crystal & symmetry & system & method & remark & result \\
\hline
orthorhombic GeK4P4Si & I222 & -2% uniaxial strain along [001] & PBEsol & - & static dielectric constant κ 10.9 \\
tetragonal Al2F4V & I4/mmm & - & LDA & doubtful: it includes the strain energy of another functional's geometry & E_f -2.23 eV/atom \\
tetragonal Ba5Bi2OSe & P4/mmm & - & PBEsol & - & K_0 36 GPa \\
orthorhombic AlIn4P3Sb2 & Imm2 & at 2 GPa & HSE06 & - & calculated E_g (direct) 0.873 eV \\